With evGW0@r2SCAN, we obtain for triclinic ordered BaTeSe0.5S0.5 (space group #1) (+2.4% biaxial strain in the (001) plane) a computed band gap Eg of 2.19 eV. With PBEsol+DMFT, we obtain for Ti4C2SSe (space group P-6m2) a computed band gap Eg of 0.00 eV.